Simulation summary

We ran PBEsol ΔSCF on r²SCAN+rVV10 geometries on a surface In atom (bonded to 5 O, and to N of the adsorbate; 1.3 Å below the adsorbate-free surface's top heavy atom) beside the adsorbed product of the step O-H* + SiH2(NEt2)2 → O-SiH2(NEt2)* + HNEt2 on hydroxylated cubic bixbyite In$_2$O$_3$(111) (3.4 bridging OH/nm²) (coverage 0.56 × 10¹⁴ cm⁻²) (remark: its lab check passed, but had no case like this; its calibration, in a metal, may not carry over; the product may have lower forms) and found that its In 3d5/2 binding energy (referenced to the vacuum level of the adsorbate-free surface, calibrated to one measured line) is 448.36 eV.